Computed values

* CoPt3 (P4/nmm): EAM (force field) (remark: without LO-TO splitting) highest phonon wavenumber at q = 0 (without LO–TO splitting) 269 cm-1
* Cu2InAlO4 (P2/m), +1% biaxial strain in the (100) plane, other dimensions held: GGA-PBEsol CBM effective mass 0.54 m_e
* CuIn2NaSe4 (Fmm2): SevenNet-0+D3(BJ) (machine-learned potential) volume 27.1 Å³/atom
* CrNi3Al2 (Cmmm), spins 120° spiral: LDA largest local magnetic moment (spin contribution) 2.184 μ_B
* Mn7Pd3 (C2/m): HSE net magnetization 2.91 μ_B/atom
* Mg3Ru2In2 (R-3m): GGA-PBEsol bulk elastic modulus 90 GPa
* Al3CuP2Se2 (P-4m2): HSE lattice parameter a 3.892 Å, c-axis length 11.20 Å, density 3.568 g cm⁻³, mean nearest-neighbour distance 2.389 Å
* Ca2O6SbY (Fm-3m): r²SCAN CBM effective mass 0.38 m_e